1. Σ17 (334)[11̄0] symmetric tilt grain boundary in diamond-structure silicon: HSE (remark: from thin grains and few k-points, so it can be tenths of an eV off; may depend on the cell's size) calculated band gap 1.20 eV, highest occupied level relative to the bulk valence band maximum -0.03 eV, lowest empty level relative to the bulk conduction band minimum 0.03 eV
2. C in Fd3̄m, under a constant hydrostatic tension of 2 GPa, in tension along [111], other stresses relaxed, stress and strain counted from the hydrostatic state: HSE06 on r2SCAN geometries (remark: on a coarse k-mesh that may miss the band edges) band gap (at r2SCAN's highest stress) 1.95 eV
3. LiNbO₃ in R3c, LiNbO3-type structure, in shear on (01-12) along [01-1-1], other stresses relaxed: r²SCAN (remark: on a k-mesh that may miss the band edges) calculated band gap (at 0% shear strain) 4.00 eV, calculated band gap (at 1.4% shear strain) 4.00 eV, calculated band gap (at 3.5% shear strain) 3.99 eV, calculated band gap (at 7% shear strain) 3.97 eV, calculated band gap (at 10.5% shear strain) 3.90 eV, calculated band gap (at 12.2% shear strain) 3.85 eV
4. Ge in Fd3̄m, (111) cleavage through a layer of interstitial H, 7.16 H per nm² or 1 per primitive cell of the plane, neutral cell, cut between atomic planes 2.46 Å apart: r²SCAN (remark: the electronic state may change as the cut opens; the guests' form in the crystal is probably only metastable; on a k-mesh that may miss the band edges) calculated band gap (at a rigid opening of 0.25 Å) 0.00 eV, calculated band gap (at a rigid opening of 0.33 Å) 0.00 eV, calculated band gap (at a rigid opening of 0.45 Å) 0.00 eV, calculated band gap (at a rigid opening of 0.65 Å) 0.00 eV, calculated band gap (at a rigid opening of 0.9 Å) 0.00 eV, calculated band gap (at a rigid opening of 1.4 Å) 0.00 eV
5. GaAs in F4̄3m, ordered substitutional alloy with Sc occupying 1/8 of the Ga sites, neutral Ga7ScAs8 cell of symmetry F-43m, in tension along [111], other stresses relaxed: r²SCAN (remark: on a coarse k-mesh that may miss the band edges) band gap (from the highest filled to the lowest empty level, so zero if the guest adds carriers, at r2SCAN's highest stress) 0.06 eV
6. GaN in P6₃mc, wurtzite structure, under a constant hydrostatic pressure of 8 GPa, in tension along [2-1-10], other stresses relaxed, stress and strain counted from the hydrostatic state: HSE06 on r2SCAN geometries (remark: on a coarse k-mesh that may miss the band edges) band gap (at r2SCAN's highest stress) 2.25 eV
7. (311) twin boundary in rutile SnO2: r²SCAN (remark: from thin grains and few k-points, so it can be tenths of an eV off) calculated band gap 1.48 eV
8. ZnO in P6₃mc, mode I cleavage on (101̄0), wurtzite structure, cut between atomic planes 1.87 Å apart, with Zn and O outermost on both sides: r²SCAN (remark: on a k-mesh that may miss the band edges) calculated band gap (at a rigid opening of 0.15 Å) 1.21 eV, calculated band gap (at a rigid opening of 0.3 Å) 1.17 eV, calculated band gap (at a rigid opening of 0.45 Å) 1.13 eV, calculated band gap (at a rigid opening of 0.6 Å) 1.08 eV, calculated band gap (at a rigid opening of 0.8 Å) 1.01 eV, calculated band gap (at a rigid opening of 1.05 Å) 0.92 eV